First-principles data

r²SCAN0 predicts that Ag1 Ba1 Bi1 Sr1 (F-43m, cubic) (-1% biaxial strain in the (111) plane) has an energy relative to the unstrained cell of 1.655 meV/atom and a mean in-plane stress, positive in tension of -0.606 GPa. PET-OMat-S (machine-learned potential) gives SRO (I4/mcm, tetragonal) (+1.2% biaxial strain in the (100) plane) an energy relative to the unstrained cell of 2.748 meV/atom and a mean in-plane stress, positive in tension of 2.930 GPa. GFN1-xTB (tight binding) predicts that Ga4AlP5 (R3m) (+1.6% biaxial strain in the (0001) plane) has an energy relative to the unstrained cell of 5.178 meV/atom and a mean in-plane stress, positive in tension of 2.270 GPa. r²SCAN gives alpha-cristobalite germanium dioxide (P4_12_12, tetragonal) (+2% uniaxial strain along [100], other dimensions held) an energy relative to the unstrained cell of 0.427 meV/atom and a uniaxial stress, positive in tension of 0.990 GPa.